With DFT-r2SCAN, we obtain for CsH$_3$FPO$_4$ (Pbca) a ΔE(VB1–VB2) of 0.00 eV. With r2SCAN+rVV10, we obtain for Pt$_2$NiRb$_2$S$_4$ (Fmmm) a S 3p orbital occupancy per atom of 4.7 and an occupied S 3p band center relative to the valence band maximum of -3.93 eV. With DFT-HSE06, we obtain for C$_{12}$H$_{17}$ClN$_4$O (P$\bar{1}$) a theoretical direct gap E$_g$^dir of 4.06 eV and a theoretical E$_{gap}$ with SO coupling of 4.03 eV. Calculations on Rb2HfBr5F (I4mm) with r2SCAN+rVV10 yield a m* of holes parallel to the (001) plane of 1.7 m_e and a hole effective mass along the c axis of 0.90 m_e. Calculations on Rb2BePo2 (Ibam) with r2SCAN+rVV10 yield a conduction-band effective mass of 0.19 m_e. Calculations on GaRu$_5$Mg$_2$B$_2$ (Pmc2$_1$) with DFT-r2SCAN yield a resistivity–mean free path product along the worst axis of 44.5 ×10⁻¹⁶ Ω m². With DFT-r2SCAN, we obtain for Ca$_3$BO$_3$P (P6$_3$/mmc) an energy above the convex hull of 0.0 meV/atom, a cohesive energy of the solid of 5.65 eV atom⁻¹ and a ρ of 2.66 g/cm3. Calculations on InPdZr (P$\bar{6}$2m) with DFT-r2SCAN yield an average volume per atom of 19.4 Å3/atom. With r2SCAN shifted to the HSE06 gap, we obtain for Pr2Be2SiO7 (P-421m) a refractive index perpendicular to the c axis at 589 nm of 1.86 and a refractive index n in the crystallographic c direction at λ = 589 nm of 1.83. With DFT-r2SCAN, we obtain for InSn (P21/m) an imaginary part of the interband dielectric function at 0.5 eV of 97, an imaginary part of the interband dielectric function at 0.75 eV of 62, an imaginary part of the interband dielectric function at 1 eV of 48, an imaginary part of the interband dielectric function at 1.25 eV of 38, an imaginary part of the interband dielectric function at 1.5 eV of 40 and an imaginary part of the interband dielectric function at 2 eV of 20. With r2SCAN+U, we obtain for ZrCrSr$_2$O$_6$ (I4/m) a rate of change of the band gap with pressure of 2.5 meV/GPa, a theoretical derivative of the band gap with respect to ln V of -0.44 eV, a theoretical rate of change of the minimum vertical gap with the natural logarithm of volume of -0.44 eV, a volume dependence of the magnetic moment, ∂ln m/∂ln V of 0.44 and a bulk modulus of elasticity of 173 GPa. With DFT-r2SCAN, we obtain for HfTiCAs (P-3m1) a shear modulus of 105 GPa, a Young's modulus E of 264 GPa, a negative ratio of transverse to axial strain of 0.25, a ρ of 8.92 g/cm3, a bulk modulus of elasticity of 177 GPa and a universal elastic anisotropy index of 0.58.